Simulation summary

Formula & Case & Functional & Remark & Base-10 logarithm of the per-site forward rate in s⁻¹ at 250 °C, assuming no reverse reaction \\
\hline
clean W(110) & reaction ZrCl4 → ZrCl3* + Cl*, surface cell area 1.13 nm², p = 10 Pa & transition-state theory on optB88-vdW//r2SCAN+rVV10 & r2SCAN+rVV10 missed its lab check on sticking probabilities; no saddle was found; the adsorbed molecule has a nearly broken bond & 4.2 \\